PBEsol+U gives a (110) slab of Nb$_{2}$Fe$_{2}$O$_{7}$ (C2/m) (10.0 Å thick) a largest spin moment on one atom of 3.707 μB. SevenNet-0 (machine-learned potential) gives Ni$_{8}$LaCaSr$_{2}$ (R3m) a shear modulus (Hill average) of 23.85 GPa, a Young's modulus (Hill average) of 65.68 GPa, an elastic constant C11 of 126.1 GPa, an elastic constant C12 of 72.60 GPa, an elastic constant C13 of 67.68 GPa and an elastic constant C33 of 133.8 GPa. hybrid DFT (HSE06) gives a (100) slab of Zn$_{2}$AgHf$_{2}$ (P4/mbm) (10.0 Å thick) a work function of 3.60 eV. DFT (LDA) predicts that Bi$_{6}$Se$_{4}$S$_{2}$Te$_{3}$ (Cm) has a hole mass (harmonic mean over directions) of 0.769 m_e.